compound	space group	system	functional	remark	work-function shift Δφ with respect to the clean surface [eV]
copper (Cu)	Fm-3m	atomic Si_ads on the (111) face, unreconstructed, with the A step (close-packed, with a square microfacet), on the vicinal (557) surface with terraces 12.4 Å wide, one Si per 7.6 Å of step, with Si in the terrace's middle, bonded to 4 Cu of the terrace	DFT (PBEsol)	converged only to about 0.04 eV	0.00